Task: estimate the DFT (r2SCAN) result for Re6OsIr (P-6m2, No. 187) (element: Ir).
Answer: mean Ir 4f7/2 core-level shift due to screening 0.20 eV